crystal & space group & system & method & remark & result \\
\hline
VSnS2Se2 & Pm & atomically thin sheet, 2 ML & PBE+D3(BJ) & doubtful: differences from other cells or methods may come from unequal k-meshes, smearings or other settings & net magnetization 0.14 μ_B/atom \\
TiAu2 & I4/mmm & (001) surface, 4.2 Å film & DFT-PBEsol & - & net magnetization 0.14 μ_B/atom \\
SnSi3 & R3m & As_Si center (next to 3 Si and 1 Sn), +3% (0001) biaxial strain ({111} of the parent cubic lattice), 1 out of 21 replaced & MACE-MPA-0 (machine-learned potential) & - & ΔE_sub -0.11 eV \\
orthorhombic indium(II) sulfide & Pnnm & (001) surface, slab thickness = 7.9 Å & DFT (LDA) & - & ionisation energy 5.75 eV \\